First-principles data

| compound | system | method | remark | result |
|---|---|---|---|---|
| amorphous In2O3 | In atom (neighbours O at 2.15, 2.18, 2.24 and 2.25 Å; H at 1.74 Å; nearest metal In at 3.18 Å; 1.74 Å from the defect) at two interstitial H from a split H2 (charge 0; as one H on metal and a hydroxyl; the metals nearest to either H are In at 1.7 Å, In at 2.7 Å, In at 2.8 Å, In at 2.9 Å and In at 3.2 Å) | r2SCAN ΔSCF | not checked against measurements; a learned potential made the glass; includes a lasting rearrangement of the glass | In 3d core-level binding energy shift relative to the In average in the defect-free film 0.17 eV |
| amorphous InGaZnO_x (In/Ga/Zn molar ratio 2/1/2) | nearest metal to an H on metal at an O vacancy holding one H (charge -1; with two electrons trapped on metals) | LAK ΔSCF on r2SCAN geometries | not checked against measurements; a learned potential made the glass; without the cell's charged background, about 0.2 eV higher per unit of positive charge; most sites may ionize in a larger cell; some sites aren't minima in HSE06; some sites include a lasting rearrangement of the glass; most sites are probably less stable than at charge +1 | In 3d binding energy minus its mean value in the defect-free film (averaged over 10 In sites) -0.13 eV; In 3d CLS (min. of 10 In sites, site BE minus average In BE in the defect-free film) -0.42 eV; In 3d core-level binding energy shift relative to the In average in the defect-free film (maximum over 10 sites where the atom is In) 0.21 eV; In 3d core-level binding energy shift relative to the In average in the defect-free film, averaged over the 3 sites bonded to 4 O and 1 H -0.18 eV; In 3d core-level binding energy shift relative to the In average in the defect-free film, averaged over the 7 sites bonded to 5 O and 1 H -0.11 eV |
| amorphous ternary oxide containing indium and gallium in a mole ratio of 1 to 1 | metal with a share of the trapped electrons at interstitial H (charge -1; with two electrons trapped on metals) | LAK ΔSCF on r2SCAN geometries | not checked against measurements; a learned potential made the glass; without the cell's charged background, about 0.2 eV higher per unit of positive charge; some sites may ionize in a larger cell; some sites aren't minima in HSE06; most sites include a lasting rearrangement of the glass; most sites are probably less stable than at charge +1 | In 3d binding energy minus its mean value in the defect-free film (averaged over 47 In sites) -0.45 eV; In 3d CLS (min. of 47 In sites, site BE minus average In BE in the defect-free film) -1.04 eV; In 3d core-level binding energy shift relative to the In average in the defect-free film (maximum over 47 sites where the atom is In) 0.03 eV; In 3d core-level shift (CLS) averaged over the 8 sites with 3 O as bonded neighbours and referenced to the mean In binding energy in the defect-free film -0.62 eV; In 3d core-level shift (CLS) averaged over the 26 sites with 4 O as bonded neighbours and referenced to the mean In binding energy in the defect-free film -0.39 eV; In 3d core-level shift (CLS) averaged over the 11 sites with 5 O as bonded neighbours and referenced to the mean In binding energy in the defect-free film -0.44 eV |
| amorphous InGaZnO_x (In/Ga/Zn molar ratio 3/1/1) | In atom (with a share of the trapped electrons; neighbours O at 2.13, 2.24, 2.25, 2.26 and 2.31 Å; nearest metal In at 2.89 Å; 2.47 Å from the defect) at an O vacancy holding one H (charge -1; as H on metal; the missing O was bonded to 4 In; nearest metals In at 2.1 Å, In at 2.1 Å, In at 2.5 Å, In at 2.6 Å and In at 2.8 Å) | r2SCAN ΔSCF | not checked against measurements; a learned potential made the glass; it may ionize in a larger cell; metals trap two of the electrons, and in HSE06 such forms are almost never as stable as charge +1; without the cell's charged background, about 0.2 eV higher per unit of positive charge | In 3d core-level binding energy shift relative to the In average in the defect-free film -0.39 eV |
| amorphous ternary oxide containing indium and zinc in a mole ratio of 5 to 1 | In atom (neighbours O at 2.17, 2.17, 2.17, 2.18, 2.20 and 2.23 Å; nearest metal In at 3.06 Å; 3.67 Å from the defect) at an O vacancy (charge +2; the missing O was bonded to 3 In; nearest metals In at 2.3 Å, In at 2.5 Å, In at 3.0 Å, In at 3.6 Å and In at 3.7 Å) | HSE06 ΔSCF on r2SCAN geometries | not checked against measurements; a learned potential made the glass; includes a lasting rearrangement of the glass; without the cell's charged background, about 0.2 eV higher per unit of positive charge | In 3d core-level binding energy shift relative to the In average in the defect-free film -0.12 eV |
| amorphous InGaZnO_x (In/Ga/Zn molar ratio 3/2/1) | In atom (neighbours O at 2.14, 2.18, 2.20, 2.21, 2.27 and 2.27 Å; nearest metal Ga at 2.99 Å), defect-free quenched configuration #7 | LAK ΔSCF on r2SCAN geometries | not checked against measurements; a learned potential made the glass | In 3d core-level binding energy shift relative to the In average in the defect-free film -0.24 eV |
| amorphous ternary oxide containing indium and gallium in a mole ratio of 3 to 1 | In atom (neighbours O at 2.03, 2.04, 2.05 and 2.10 Å; nearest metal Ga at 3.14 Å; 2.17 Å from the defect) at an O vacancy (charge +2; the missing O was bonded to 3 In; nearest metals In at 2.2 Å, In at 2.3 Å, In at 2.4 Å, Ga at 3.6 Å and Ga at 3.8 Å) | r2SCAN ΔSCF | not checked against measurements; a learned potential made the glass; includes a lasting rearrangement of the glass; without the cell's charged background, about 0.2 eV higher per unit of positive charge | In 3d core-level binding energy shift relative to the In average in the defect-free film 0.54 eV |
| amorphous ternary oxide containing indium and zinc in a mole ratio of 1 to 1 | In atom (with a share of the trapped electrons; neighbours O at 2.08, 2.11 and 2.28 Å; nearest metal In at 2.82 Å; 3.17 Å from the defect) at interstitial H (charge -1; as a hydroxyl; nearest metals In at 2.6 Å, In at 2.7 Å, In at 3.2 Å, In at 3.2 Å and In at 3.4 Å) | r2SCAN ΔSCF | not checked against measurements; a learned potential made the glass; it may ionize in a larger cell; metals trap two of the electrons, and in HSE06 such forms are almost never as stable as charge +1; without the cell's charged background, about 0.2 eV higher per unit of positive charge | In 3d core-level binding energy shift relative to the In average in the defect-free film -0.31 eV |
| amorphous InGaZnO_x (In/Ga/Zn molar ratio 10/1/1) | metal atom (of those within 4 Å) whose 1s level changes most at an O vacancy (charge +2) | LAK ΔSCF on r2SCAN geometries | not checked against measurements; a learned potential made the glass; without the cell's charged background, about 0.2 eV higher per unit of positive charge; some sites aren't minima in HSE06; some sites include a lasting rearrangement of the glass | In 3d binding energy minus its mean value in the defect-free film (averaged over 26 In sites) 0.35 eV; In 3d CLS (min. of 26 In sites, site BE minus average In BE in the defect-free film) -0.20 eV; In 3d core-level binding energy shift relative to the In average in the defect-free film (maximum over 26 sites where the atom is In) 1.01 eV; In 3d core-level shift (CLS) averaged over the 5 sites with 4 O as bonded neighbours and referenced to the mean In binding energy in the defect-free film 0.53 eV; In 3d core-level shift (CLS) averaged over the 19 sites with 5 O as bonded neighbours and referenced to the mean In binding energy in the defect-free film 0.30 eV; Zn 2p binding energy minus its mean value in the defect-free film (averaged over 5 Zn sites) 0.39 eV |
| amorphous Al2O3 on bixbyite In2O3(001) | In atom (bonded to 5 O at 2.14 to 2.33 Å and 1 In at 2.88 Å; 3.9 Å from the defect's centre; 1.3 Å into the bixbyite In2O3 from the interface) at an O vacancy with 2 N in place of 2 O beside it (charge +4; 0.9 Å into the amorphous Al2O3 from the interface) in a stack | HSE06 ΔSCF | atoms' shifts narrowly missed their lab check; one small model of the interface; includes a wider rearrangement of the stack; atoms move off their sites | core-level In 3d binding-energy shift (relative to the mean line inside the bixbyite In2O3 without the defect) 1.19 eV |
| amorphous In-Ga-Zn oxide (In:Ga:Zn = 2:1:3) | In atom (neighbours O at 2.15, 2.17, 2.23, 2.24 and 2.26 Å; H at 1.74 Å; nearest metal Zn at 3.00 Å; 1.74 Å from the defect) at an O vacancy holding one H (charge -1; as H on metal; the missing O was bonded to 1 In, 1 Ga and 1 Zn; nearest metals Zn at 1.7 Å, Ga at 1.7 Å, In at 2.3 Å, In at 2.8 Å and Zn at 3.2 Å) | LAK ΔSCF on r2SCAN geometries | not checked against measurements; a learned potential made the glass; it may ionize in a larger cell; metals trap two of the electrons, and in HSE06 such forms are almost never as stable as charge +1; without the cell's charged background, about 0.2 eV higher per unit of positive charge | In 3d core-level binding energy shift relative to the In average in the defect-free film -0.93 eV |
| amorphous InGaZnO_x (In/Ga/Zn molar ratio 4/1/1) | In atom (with a share of the trapped electrons; neighbours O at 2.14, 2.15, 2.19 and 2.23 Å; nearest metal In at 2.87 Å; 2.23 Å from the defect) at an O vacancy (charge 0; the missing O was bonded to 3 In and 1 Zn; nearest metals In at 1.9 Å, In at 2.2 Å, Zn at 2.5 Å, In at 2.6 Å and Ga at 3.2 Å) | r2SCAN ΔSCF | not checked against measurements; a learned potential made the glass | In 3d core-level binding energy shift relative to the In average in the defect-free film -0.38 eV |
| amorphous ternary oxide containing indium and zinc in a mole ratio of 1 to 2 | In atom (neighbours O at 2.10, 2.10, 2.12, 2.23 and 2.24 Å; nearest metal Zn at 2.98 Å; 2.97 Å from the defect) at an O vacancy (charge +2; the missing O was bonded to 2 In and 2 Zn; nearest metals Zn at 2.2 Å, Zn at 2.7 Å, In at 2.8 Å, In at 3.0 Å and Zn at 3.1 Å) | r2SCAN ΔSCF | not checked against measurements; a learned potential made the glass; without the cell's charged background, about 0.2 eV higher per unit of positive charge | In 3d core-level binding energy shift relative to the In average in the defect-free film 0.13 eV |
| amorphous InGaZnO_x (In/Ga/Zn molar ratio 2/3/1) | In atom (neighbours O at 2.09, 2.11, 2.13, 2.19 and 2.19 Å; nearest metal Zn at 3.38 Å; 2.41 Å from the defect) at an O vacancy (charge +2; the missing O was bonded to 4 In; nearest metals In at 2.2 Å, In at 2.4 Å, In at 2.6 Å, Ga at 2.7 Å and In at 2.8 Å) | LAK ΔSCF on r2SCAN geometries | not checked against measurements; a learned potential made the glass; without the cell's charged background, about 0.2 eV higher per unit of positive charge | In 3d core-level binding energy shift relative to the In average in the defect-free film 0.46 eV |
| bilayer of a-Al2O3 on top of a-InGaZnO4 | In atom (bonded to 1 H at 1.92 Å and 5 O at 2.06 to 2.40 Å; bonded to the added H; 6.3 Å into the amorphous InGaZnO4 from the interface) at an O vacancy with added 2 H (charge +2; 6.8 Å into the amorphous InGaZnO4 from the interface) in a stack | r2SCAN ΔSCF on HSE06 geometries | atoms' shifts narrowly missed their lab check; one small model of the interface; includes a wider rearrangement of the stack; atoms move off their sites | In 3d BE shift vs. the same atom without the defect 0.78 eV |
| InGaZnO4 (amorphous) | In atom (with a share of the trapped electrons; neighbours O at 2.13, 2.26, 2.32, 2.33 and 2.60 Å; nearest metal In at 2.93 Å; 2.01 Å from the defect) at an O vacancy with one H 4.2 Å away (charge -1; as H on metal; the missing O was bonded to 2 In, 1 Ga and 1 Zn; the metals nearest to the vacant site are In at 1.6 Å, In at 2.0 Å, Zn at 2.2 Å, Ga at 3.3 Å and Ga at 3.4 Å) | LAK ΔSCF on r2SCAN geometries | not checked against measurements; a learned potential made the glass; metals trap two of the electrons, and in HSE06 such forms are almost never as stable as charge +1; without the cell's charged background, about 0.2 eV higher per unit of positive charge | In 3d core-level binding energy shift relative to the In average in the defect-free film -0.57 eV |
| amorphous In-Ga-Zn oxide (In:Ga:Zn = 5:1:3) | In atom (with a share of the trapped electrons; neighbours O at 2.08, 2.10, 2.13 and 2.30 Å; nearest metal In at 2.94 Å; 3.59 Å from the defect) at interstitial H (charge -1; as a hydroxyl; nearest metals Zn at 2.3 Å, Zn at 2.4 Å, In at 2.5 Å, Zn at 2.7 Å and Ga at 2.8 Å) | LAK ΔSCF on r2SCAN geometries | not checked against measurements; a learned potential made the glass; the structure isn't a minimum in HSE06; it may ionize in a larger cell; metals trap two of the electrons, and in HSE06 such forms are almost never as stable as charge +1; includes a lasting rearrangement of the glass; without the cell's charged background, about 0.2 eV higher per unit of positive charge | In 3d core-level binding energy shift relative to the In average in the defect-free film -0.92 eV |
| amorphous In-Ga oxide (In:Ga = 1:5) | In atom (neighbours O at 2.07, 2.11, 2.16, 2.18, 2.24 and 2.24 Å; nearest metal Ga at 2.88 Å; 3.06 Å from the defect) at interstitial H (charge +1; as a hydroxyl; nearest metals Ga at 2.4 Å, Ga at 2.6 Å, Ga at 2.9 Å, Ga at 2.9 Å and In at 3.1 Å) | r2SCAN ΔSCF | not checked against measurements; a learned potential made the glass; includes a lasting rearrangement of the glass; without the cell's charged background, about 0.2 eV higher per unit of positive charge | In 3d core-level binding energy shift relative to the In average in the defect-free film -0.33 eV |